Calculated properties

r2SCAN meta-GGA predicts that hexagonal elemental ruthenium (space group #194) ((10-10) equi-biaxial tensile straining with free Poisson relaxation perpendicular to the plane) has an interatomic distance of the Ru-Ru neighbours stretched most by the load at 0% biaxial strain of 2.704 Å, an interatomic distance of the Ru-Ru neighbours stretched most by the load at 0.8% biaxial strain of 2.726 Å, an interatomic distance of the Ru-Ru neighbours stretched most by the load at 2% biaxial strain of 2.758 Å and an interatomic distance of the Ru-Ru neighbours stretched most by the load at 4% biaxial strain of 2.812 Å.

r2SCAN on HSE06 geometries predicts that a nearest-neighbor V_O–C_Si pair in α-quartz silicon(IV) oxide (space group #154) (charge +1, spin 1/2, about C1 symmetry, nucleus: O with 1 C at 1.27 Å and 1 Si at 1.70 Å, 3.95 Å from the atom with the most spin) (remark: this charge is never the stable one; in a test radical the isotropic part was over 25% off the all-electron value) has an isotropic hyperfine interaction with the oxygen-17 nucleus of -4.97 MHz and an A_dip(¹⁷O) (A∥ = A_iso + 2A_dip) of -1.00 MHz.

r2SCAN ΔSCF predicts that a Ga atom (neighbours O at 1.76, 1.79 and 1.81 Å; nearest metal Zn at 3.10 Å; 2.25 Å from the defect) at an O vacancy (charge +2; the missing O was bonded to 1 In and 2 Ga; nearest metals Ga at 2.2 Å, In at 2.5 Å, Ga at 2.7 Å, Ga at 3.2 Å and In at 3.7 Å) in amorphous InGaZnO4 (cooled at 3 K/ps) (remark: not checked against measurements; a learned potential made the glass; includes a lasting rearrangement of the glass; without the cell's charged background, about 0.2 eV higher per unit of positive charge) has a ΔE_B(Ga 2p) with respect to the pristine-film Ga average of 0.85 eV.

r2SCAN+rVV10 predicts that a ferroelectric Pca2_1 Hf0.5Zr0.5O2(111) film sandwiched between Ru(0001) electrodes under short-circuit conditions (6 cation planes thick, ordered alloy, hcp Ru strained to fit the film, abrupt single-domain model, polarization counted from cubic fluorite, with Nb in place of all the outermost cations and 1/2 O added for each outermost cation at its top interface, polarized toward the top interface, at the interface that the polarization points toward) (remark: not checked against measurements; the film became distorted at an interface; the film reconstructed here) has an areal number density of film O to electrode Ru contacts of 11.0 per nm², a min. contact length (film O to electrode Ru) of 1.97 Å, a mean contact distance between the film's oxygen and the electrode's ruthenium atoms of 2.08 Å, an areal number density of film Nb to electrode Ru contacts of 30.9 per nm², a min. contact length (film Nb to electrode Ru) of 2.87 Å and a mean contact distance between the film's niobium and the electrode's ruthenium atoms of 3.34 Å.

r2SCAN molecular dynamics gives the recoil ejection of SiH2 from the surface of Si(111), with one H on each top Si atom, then modified (added H: 3.5 per nm²) (individual trajectory after a 6.554 eV surface-normal kick toward the vacuum on SiH2 as a whole, linked to the slab by 2 Si–Si bonds, its Si located 0.94 Å below the uppermost atom, 1.15 nm² cell at 0 K) a restoring force on SiH2 at 8.37 fs of 2.66 eV/Å, a restoring force on SiH2 at 17.48 fs of 3.41 eV/Å, a restoring force on SiH2 at 28.77 fs of 3.22 eV/Å, a restoring force on SiH2 at 43.73 fs of 1.90 eV/Å, a restoring force on SiH2 at 65.55 fs of 0.4 eV/Å and a restoring force on SiH2 at 94.15 fs of 0.2 eV/Å.

PBE0-D3(BJ)//ωB97X-D3(BJ) gives the gas-phase electron-impact dissociative ionization Ir(OAc) + e⁻ → Ir⁺ + OAc + 2e⁻ (remark: not checked against measurements; a ground state's spin is unsure) a thermochemical threshold at 0 K of 11.78 eV.

scalar-relativistic Hartree-Fock gives an isolated pair of neutral Na and I atoms (lowest electronic state found, relative to the separate atoms) (remark: not checked against measurements) an interaction energy at a separation of 1.8 Å of 4.563 eV, an interaction energy at a separation of 2 Å of 0.898 eV and an interaction energy at a separation of 2.2 Å of -1.044 eV.

ωB97M-V//ωB97X-D3(BJ) gives the unimolecular decomposition of ZrCl3(g) to ZrCl2(g) and Cl(g) (remark: not checked against measurements) a D_0 of 5.27 eV.

harmonic transition-state theory on rev-vdW-DF2 predicts that the reaction SiBr3I* → SiBr2I* + Br* on Si-terminated TiSi(210) (axes b < c < a) (remark: this method missed its lab check on barriers; it probably has a faster way to split; no saddle, as the path falls straight to the products) has a base-10 logarithm of the forward reaction rate constant in s⁻¹ at 200 °C of 13.0, a base-10 logarithm of the forward reaction rate constant in s⁻¹ at 300 °C of 13.1, a base-10 logarithm of the forward reaction rate constant in s⁻¹ at 400 °C of 13.1, a base-10 logarithm of the per-site reverse rate constant in s⁻¹ at 300 °C and unit coverages of -5.0 and a log10 of the reaction probability per gas-surface collision at 300 °C of 0.0.

r2SCAN meta-GGA gives As on Si's site in β-Si3N4 (space group P63/m) a nearest-neighbour distance d_NN of As (neighbour: N), charge -1 of 1.86 Å, an As dopant offset from the lattice site at q = -1 of 1.51 Å, a nearest-neighbour distance d_NN of As (neighbour: N), charge -3 of 1.93 Å and an As dopant offset from the lattice site at q = -3 of 1.86 Å.

r2SCAN+rVV10 predicts that the etch reaction ScF3(s) + 3 Hacac(g) → Sc(acac)3(g) + 3 HF(g) of ScF3 (bulk) (space group Pm-3m) has an overall reaction energy per atom removed of 2.48 eV.

rev-vdW-DF2 predicts that *WO2Cl → *WOCl + *O on t-WSi2(112) (tetragonal phase, Si-terminated) (remark: the saddle has no imaginary mode on a rigid slab) has a stretched W-O bond length in the TS geometry (bond breaking) of 2.33 Å, a net Bader charge of the adsorbate at the transition state of -2.12 e and a ΔZPE‡ (forward) of -0.03 eV.

transition-state theory on r2SCAN+rVV10 gives the etch step *WO2F + *F → WO2F2(g) (the W is an adatom, and takes F from the terrace) on W(110) with 8.0 F per nm² on its terrace (1.13 nm² cell) (remark: not checked against measurements; the products lie above the transition state; the saddle may be that of another motion) a log10 of the rate constant for crossing the barrier from the initial state, in s⁻¹, at 25 °C of 7.5, a log10 of the rate constant for crossing the barrier from the initial state, in s⁻¹, at 250 °C of 9.8 and a log10 of the rate constant for crossing the barrier from the initial state, in s⁻¹, at 600 °C of 11.1.

r2SCAN+rVV10 gives the P21/c monoclinic phase of Hf0.5Zr0.5O2 with Ge dopants occupying 18.8% of cation sites (zero pressure, one Hf13Zr13Ge6O64 SQS) (remark: the monoclinic phase is strongly distorted) a theoretical density of 7.577 g/cc and an effective polar-mode frequency of 337 cm⁻¹.

LC-ωPBE-D3(BJ)/SMD//B3LYP-D4 predicts that the aqueous reaction H2O + SiH3(GeH3) → SiH2(OH)(GeH3) + H2 (undissociated molecules at 1 mol/L in pure water, no explicit solvent) (remark: checked against only a few measurements) has a Gibbs free energy change for the reaction at 25 °C of -45.7 kJ mol⁻¹.

ωB97X-D3(BJ) predicts that gaseous CoOCp(CO) (remark: a species has a lower, rearranged form) has a molecular dipole moment of 3.30 D.

scalar-relativistic MP2 predicts that an isolated pair of neutral Li and Xe atoms (lowest electronic state found, relative to the separate atoms) (remark: not checked against measurements) has an interaction energy at a separation of 0.4 Å of 690.3 eV, an interaction energy at a separation of 0.45 Å of 518.2 eV, an interaction energy at a separation of 0.5 Å of 397.4 eV, an interaction energy at a separation of 0.6 Å of 241.0 eV, an interaction energy at a separation of 0.7 Å of 150.5 eV and an interaction energy at a separation of 0.8 Å of 97.73 eV.

PBEsol on rescaled r2SCAN geometries predicts that a freestanding (111) thin film (t = 0.82 nm) of cubic cobalt disilicide (space group #225) (8-atomic-layer slab with two Si-terminated surfaces, each cleaved 1.53 Å above the underlying Si layer) (remark: this method missed its lab check on elements' work functions) has an electron work function of 5.67 eV.

DFT (PBEsol) predicts that BN (space group F-43m) (in shear on (111) along [1-10], other stresses relaxed) has a τ_true(γ = 1.4%) of 4.80 GPa, a τ_true(γ = 3.5%) of 12.0 GPa, a τ_true(γ = 7%) of 23.6 GPa, a τ_true(γ = 10.5%) of 34.5 GPa, a τ_true(γ = 14%) of 44.6 GPa and a τ_true(γ = 17.5%) of 53.5 GPa.

ωB97M-V//ωB97X-D3(BJ) predicts that the gas-phase dissociative electron attachment e⁻ + Mo(O)EtCl → MoOCl + C2H5⁻ (remark: not checked against measurements; a ground state's spin is unsure) has a thermochemical threshold at 0 K of 2.91 eV.

r2SCAN+rVV10 gives a Se vacancy near the interface of amorphous HfO2 on monolayer WSe2 (1.6 Å into the monolayer WSe2 from interface 2, at a site bonded to 3 W) (remark: one site in one model; one charge is only metastable; the same calculation in HSE06 missed its lab check) an energy separation from the monolayer WSe2 VBM up to the (-1/-2) transition level of 1.51 eV.

r2SCAN+rVV10 gives a free-standing (010)-oriented film of polar orthorhombic HfO2 (Pmn21, 8 cation layers thick) (indices in the a, b, c = 3.4, 5.1, 3.8 Å setting, adsorbate-free) (remark: not checked against measurements; it may have no barrier to the lower form; only metastable) an average cation Bader charge in cation layer 1 from the surface (averaged over both surfaces) of 2.60 e, an average cation Bader charge in cation layer 2 from the surface (averaged over both surfaces) of 2.64 e, an average cation Bader charge in cation layer 3 from the surface (averaged over both surfaces) of 2.65 e and an average cation Bader charge in cation layer 4 from the surface (averaged over both surfaces) of 2.66 e.

ωB97M-V//ωB97X-D3(BJ) predicts that gaseous SbFCl2 (name: dichlorofluoroantimony) has a Sb 5p component of the MO hosting the attached electron after geometry relaxation of the anion of 78 %, a Cl 3p component of the MO hosting the attached electron after geometry relaxation of the anion of 15 %, a F 2p component of the MO hosting the attached electron after geometry relaxation of the anion of 4 % and a root-mean-square (RMS) radius of the orbital occupied by the extra electron in the geometry-optimized anion of 1.9 Å.

optB86b-vdW predicts that a parallel bilayer of H-WTe2 on H-MoTe2 sliding from AbA BcB to AbA CaC stacking (stacking sequence read from the bottom up, capital letters denote anions, lattice-matched by strain) (remark: not checked against measurements) has an in-plane lattice constant of 3.523 Å, a change in the vacuum-to-vacuum electric potential difference, top minus bottom of 110.9 mV and a magnitude of ΔP_2D/2 on switching (out-of-plane dipole per unit area) of 0.491 pC/m.

r2SCAN meta-GGA predicts that an O atom (bonded to 3 In and 1 Ga; 3.33 Å from the defect) at interstitial H (charge +1; as a hydroxyl; nearest metals In at 2.6 Å, Ga at 2.6 Å, In at 2.7 Å, Ga at 2.8 Å and In at 2.8 Å) in amorphous In-Ga-Zn-O (In:Ga:Zn = 2:1:1) (remark: not checked against measurements; a learned potential made the glass; without the cell's charged background, about 0.2 eV higher per unit of positive charge; with the core hole its sign may differ) has an O 1s binding energy shift in the initial-state approximation, relative to the O mean in the pristine film of 0.46 eV and an O 1s BE shift (initial state only, same atom, defective minus pristine) of 0.06 eV.

DFT-LDA predicts that (Ga, Ta) co-doped rutile TiO2 with 1 Ga and 1 Ta on Ti sites in 8 formula units (most stable configuration found, cell and ions fully relaxed, Cm symmetry) (remark: not checked against measurements) has a computed VBM–CBM gap of 1.95 eV.

ωB97M-V/SMD//B3LYP-D4 predicts that the first intermediate in the aqueous cleavage of the Si-C bond of Si(OH)3-C(SiH3)3 (a cluster model of SiC or SiCO) by HF2⁻ (3 further explicit waters, etchant at 1 mol/L, associative path; at this point: adduct) has a Wiberg bond index of the Si–C bond to the leaving group of 0.67, a partial charge on the central Si from IAO population analysis of 1.82 e, an IAO charge on the leaving C of -1.45 e and a Wiberg bond index (WBI) for the new Si-F bond of 0.45.

DFT (PBEsol) gives NiAs-type nickel bismuthide (remark: not checked against measurements) a Sharvin conductance per unit area through the (0001) plane of 0.785 ×10¹⁵ S/m², a Sharvin conductance per unit area through the (10-10) plane of 0.903 ×10¹⁵ S/m², a Sharvin conductance per unit area through the (11-20) plane of 0.925 ×10¹⁵ S/m², a Sharvin conductance per unit area through the (10-11) plane of 0.859 ×10¹⁵ S/m² and a direction-averaged specific Sharvin conductance of 0.858 ×10¹⁵ S/m².

RPBE on rescaled rev-vdW-DF2 geometries gives substitutional Ta at a top-layer Si site of the Si-terminated IrSi(011) surface (unit cell with b < a < c) (remark: the same calculation in rev-vdW-DF2 missed its lab check on pure metals) a ΔE_sub (Ta from Ta(s), Si to Si(s)) of 1.40 eV.

rev-vdW-DF2 gives a single F-for-Si substitution 5.0 Å under the mixed Ni–Si termination of NiSi(010) (unit cell with b < a < c) a vertical offset of F above the highest atoms of the clean substrate of -5.00 Å, a distance of F from the ideal lattice position of 0.39 Å, a closest fluorine–nickel contact distance of 2.08 Å, a Bader charge of the fluorine atom of -0.73 e and a maximum atomic displacement d_max in the host of 0.10 Å.

DFT-LDA predicts that polar orthorhombic HfO2 (space group Pca2_1) with 6.25% of the cations replaced by Lu and 6.25% by Ta (zero pressure, single Hf28Lu2Ta2O64 SQS realization, uniform (no nucleation or domain walls) switching via Pbcm with through-plane O displacement past the cations) (remark: not checked against measurements) has an activation barrier for ferroelectric switching of 162.1 meV per formula unit, an energy of the polarization-reversed state with respect to the starting state, for a fixed dopant arrangement of 0.1 meV per formula unit and a ferroelectric polarization P_s along c, half of the total reversal 2P_s of 67.3 μC/cm².

HSE06 on r2SCAN geometries predicts that an O atom (bonded to 4 In at 2.10 to 2.24 Å) in a-In2O3 (defect-free, melt-quenched sample 2) (remark: such values missed their lab check; a learned potential made the glass) has a NQCC C_Q for ¹⁷O of -2.75 MHz.